DFT results

Sc2TiIn in P4/mmm, on the lattice of Sc2ZrIn; PET-OMat-S (machine-learned potential); bulk modulus B0 54 GPa
intermetallic TaNiPd in Pmmn, orthorhombic; HSE; N(E) within ~0.4 eV of EF 0.312 states/eV per atom
B4N2PBi in Cm; r²SCAN; average Bi-site bond length (3 nearest neighbors) 2.551 Å
1T-Nb2CS2 in P-3m1, +1.5% shear strain between [1-100] and [0001]; r2SCAN+D3(BJ); mean NN distance 2.333 Å; shortest C–neighbor distance in the first coordination shell 2.231 Å; maximum distance from C to its first-shell neighbors 2.234 Å
tin silicide SnSi₂ in Fm-3m, cubic; optB86b-vdW; formation energy 0.7 eV/atom
Cd2Al2O4Se in P-3m1; PBEsol+D3(BJ); calculated bandgap 0.0 eV
nickel platinum telluride NiPtTe₁₀ in C2/m, monoclinic, (001) plane strained biaxially by -1%; HSE; calculated bandgap 0.0 eV
calcium indium vanadium fluoride CaInVF₆ in P312, trigonal; PET-OMat-S (machine-learned potential); atomic volume 19 Å3/atom